DFT results

When a neutral phosphorus vacancy defect in SrSnP [P4/nmm] (24 atoms per supercell) is calculated with DFT-PBE (remark: doubtful: the average over energy may be far from the value at the Fermi level itself, and can even change the other way), the density of states within about 0.4 eV of the Fermi level is 0.242 states/eV per atom.
When the (110) surface of ZnTe [F-43m] (13.1 Å film) is calculated with PET-OMat-S (machine-learned potential), the surface energy is 0.23 J/m². In experiments on it, the surface energy is 0.56 J/m² ((110) face, fracture energy, fracture experiments).
When CuZnAl4 [I422] is calculated with AM05, the volume is 15.1 Å³ per atom.
When a magnesium atom occupying a sodium lattice site in NaCuO2 [C2/m] (1 in every 12 substituted) is calculated with rev-vdW-DF2 (remark: doubtful: it includes the strain energy of another functional's geometry), the substitution energy is -1.77 eV.
We ran DFT-PBE on the B2 RuSi (1 1 0) surface (8.3 Å thick) and found that its surface energy is 1.65 J/m².
We ran DFT-PBEsol on the ordered Sn0.5Ge0.5Sb (11-20) surface [R3m] (4.8 Å thick) and found that its surface energy is 0.32 J/m².
We ran vdW-DF-C09 on a selenium atom occupying a bromine lattice site in ordered AuBr0.5I0.5 [Amm2] (1 in every 8 substituted) and found that its density of states within about 0.4 eV of the Fermi level is 0.258 states/eV per atom.
We ran DFT-r2SCAN on Ga2AlAs3 [Cc] and found that its volume is 22.8 Å³ per atom.